Computed values

AlNi6Zr (No. 123), (110) biaxial strain, ε = -1.5% by EAM (force field) -> lowest zone-centre optic mode frequency (negative when imaginary) 116.6 1/cm
Pb4ZnS2Te3 (R3m) by DFT (r2SCAN) -> direction-averaged hole mass mh (harmonic mean) 1.109 m₀
Au2Cs2Se3TeZn2 (No. 8) by r2SCAN+D4 (remark: doubtful) -> electron band mass 0.34 m₀
BBaCuSe3 (No. 12) by MACE-MPA-0 (machine-learned potential) -> lowest zone-centre optic mode frequency (negative when imaginary) 22.29 1/cm
GeHfO3 (No. 11) by DFT (PBEsol) -> direction-averaged n(0) 2.318
GePtS3Se (C2/m) by DFT (r2SCAN) -> volume per atom 20.8 Å³ per atom
BaLa2Pt3Sn3 (No. 155) by hybrid DFT (HSE06) -> formation energy -1.01 eV atom⁻¹
RhTa3 (No. 223) by PBEsol+DMFT -> maximum dynamically screened moment of a d shell in the paramagnetic state 0.000 μB, largest instantaneous d-shell magnetic moment 1.295 μB, QP mass enhancement 1.024
Cu2ZnIn2Se5 (Cm) by hybrid DFT (HSE06) -> volume per atom 24.5 Å³ per atom
InAl2PAs2 (I-4m2), -3% uniaxial strain along [110], other dimensions held by DFT (r2SCAN) -> total energy per atom referenced to zero strain 7.631 meV per atom, axial stress under uniaxial loading (tensile positive) -3.449 GPa
BaCa3Zn2 (P4mm) by PET-OMat-S (machine-learned potential) -> Voigt–Reuss–Hill shear modulus 13.63 GPa, modulus of elasticity (Hill average) 33.34 GPa, second-order elastic constant C11 41.21 GPa, second-order elastic constant C12 10.34 GPa, second-order elastic constant C13 11.85 GPa, second-order elastic constant C33 31.30 GPa
Ir2RuW (No. 119) by DFT (r2SCAN) -> mass density 19.34 g/cm3, mean distance to the closest neighbouring atom 2.723 Å, lattice parameter along the a axis 3.877 Å, unit-cell parameter c 7.650 Å, mean bond length between the Ir site and its 12 nearest neighbours 2.729 Å